DFT results

Compound	Theory	Remark	Result
AlHCl2 on Al/Ir-terminated IrAl(110)	r2SCAN+rVV10//rev-vdW-DF2	the same calculation in rev-vdW-DF2 missed its lab check; a bond is so stretched that an adsorbate may be little more than its pieces	adsorption energy (negative if bound) -3.44 eV; formation energy (against Al(s), HCl(g) and H2(g)) -5.12 eV
surface-bound AlH2F on aluminum-terminated Al3Ta(110)	RPBE//rev-vdW-DF2	the same calculation in rev-vdW-DF2 missed its lab check	adsorption energy (negative if bound) -1.58 eV; formation energy (against Al(s), HF(g) and H2(g)) -1.99 eV